Calculated properties

Q: What does r2SCAN on r2SCAN+rVV10 geometries give for a Si atom (in C3H9O4Si; bonded to H and 2 O, and to O of the surface) of the adsorbed product of the step O-SiHMe(OEt)* + O3 → O-SiH(OEt)(OOOMe)* (earlier: SiHMe(OEt)2 binds at O-H and loses OEt as EtOH) on (101) surface of α-cristobalite SiO2 with a single-silanol density of 4.9 nm⁻² (coverage 0.61 per nm²) (remark: the product may have lower forms)?
A: The Q_Bader of Si (ground state) is 3.06 e, the final-state Bader charge of Si, including the core-hole charge is 3.02 e and the number of electrons gained by the adsorbate on core-hole formation from Bader analysis, which overestimates the charge transfer is 0.22.

Q: What does harmonic transition-state theory on RPBE//rev-vdW-DF2 give for the reaction Ni(CO)4* → Ni(CO)3* + CO* on the Ni/Si termination of NiSi(111) precovered by CH3 at 3.5 per nm² (1.16 nm² cell) (remark: the layer rearranges into a higher form than its reference, and a lower one may exist; may be too fast, as any rise to the separated fragments isn't counted; the reactant is unbound in this method, so this means little)?
A: The log10 of the rate constant of the forward reaction in s⁻¹ at 200 °C is -2.4, the log10 of the rate constant of the forward reaction in s⁻¹ at 300 °C is 0.0 and the log10 of the rate constant of the forward reaction in s⁻¹ at 400 °C is 1.7.

Task: estimate the optB88-vdW//rev-vdW-DF2 result for Ni(CH2CHCH2)(ads) → Ni(ads) + CH2CHCH2(ads) on Ni(111) (remark: this method puts whole depositions too far uphill).
Answer: energy change of the surface reaction, each species adsorbed on its own 0.26 eV

Task: estimate the r2SCAN on HSE06 geometries result for the Hg_Si defect in zinc-blende Si0.5Ge0.5 (an ordered alloy, charge +1, spin 3/2, about Td symmetry, nucleus: Ge with 3 Si at 2.38 Å and 1 Hg at 2.59 Å, 2.59 Å from the atom with the most spin, mean of 4 alike) (remark: the ground state is unsure; probably depends on the cell's size; sensitive to the k-mesh; the isotropic part lacks core polarization).
Answer: isotropic component of the germanium-73 hyperfine tensor -4.43 MHz and b(⁷³Ge) (hyperfine tensor with A∥ = a + 2b) -3.81 MHz

Task: estimate the LAK on r2SCAN geometries result for heavily doped GaAs (F-43m) with 1.56% substitution of Ga by Hf ([Hf] = 3.4×10²⁰ cm⁻³) (periodic array of neutral dopants, at the undoped r2SCAN lattice, no spin-orbit coupling) (remark: not checked against measurements).
Answer: conduction band velocity normalized to the undoped band's at the level one electron per dopant would reach (corrected for the dopant array's band folding) 0.89, retained spectral weight (unfolded conduction band, at the level for 1 electron/dopant) 88 %, Hf character of the conduction band at the Fermi level corresponding to one electron per dopant 6.6 % and site-projected conduction-band weight (replaced atom, before doping, at the level reached with one electron per dopant) 0.9 %

Task: estimate the B2GP-PLYP-D3(BJ)//ωB97X-D3(BJ) result for the gas-phase ion-pair formation e⁻ + AsMe2(NEt2) → AsMe2⁻ + NEt2⁺ (rearranged) + e⁻ (remark: not checked against measurements).
Answer: thermochemical threshold E_th(0 K) 6.85 eV

Task: estimate the r2SCAN with HSE06 band edges result for the Ag_Zr defect in orthorhombic PbZrO3 (with the pure elements as reservoirs) (remark: not checked against measurements).
Answer: midgap formation energy 9.69 eV and energetically most favorable charge state, Fermi level halfway between VBM and CBM -3 e

Q: What does HSE give for V_O with 2 added H near the a-HfO2/a-SiO2 interface (2.0 Å into the amorphous HfO2 from interface 1) (remark: one site in one model; a nearby site is lower; a lower state of another sort isn't counted; not checked against measurements)?
A: The E_bind(2 H) referenced to free atoms, positive for binding, q = +1 for both initial and final states is 4.09 eV.

Q: What does LAK with a full core hole on r2SCAN geometries give for an O atom (neighbours Ga at 1.82 Å (which has 4 O), Ga at 1.82 Å (4 O), Zn at 1.93 Å (4 O)) in non-crystalline Ga-Zn oxide of metal composition Ga:Zn = 1:2 (defect-free, quenched sample 6, 1 eV broadening, energy scale calibrated to ZnO's measured peak) (remark: not checked against measurements; a learned potential made the glass)?
A: The O K-edge absorption cross section at the 1st of 3 peaks is 1.04 Mb, the O K-edge XAS peak cross-section (peak 2 of 3) is 1.03 Mb and the absolute height of the 3rd of 3 oxygen K-edge absorption peaks is 0.50 Mb.

Task: estimate the HSE06-D3(BJ)//r2SCAN+rVV10 result for the reaction N-H* + TiCp(NMe2)3 → N-Ti(C5H5)(NMe2)2* + HNMe2 (first ligand exchange) on β-Si3N4(0001) slab with 6.0 NH2 and 6.0 NH surface sites per nm² (1.50 nm² cell) (remark: not checked against measurements; includes a rearrangement after desorption).
Answer: desorption energy E_des of the gaseous product -0.75 eV

Q: What does HSE06 ΔSCF on r2SCAN+rVV10 geometries give for an N atom (bonded to 3 H, and to Zn of the surface; donating 2 H bonds to O) of intact adsorbed NH3 on hydroxylated wurtzite ZnO(0001) (5.6 bridging OH/nm²) (coverage 0.92 per nm²) (remark: the slab has an unscreened polarization field; the slab's own field lowers the top's lines by roughly 0.2 eV against the substrate's; a bond of the surface opens)?
A: The binding energy E_b of the nitrogen 1s level with respect to the vacuum level of the surface without adsorbates (calibrated to one measured line) is 402.72 eV.

Task: estimate the G0W0@ωB97X-D3(BJ)//ωB97X-D3(BJ) result for gaseous AlCpCl (name: chloro(cyclopentadienyl)aluminium) (remark: not checked against measurements).
Answer: ionization energy of occupied level 13, counted from the highest, degenerate levels grouped 24.0 eV and ionization energy of occupied level 14, counted from the highest, degenerate levels grouped 27.9 eV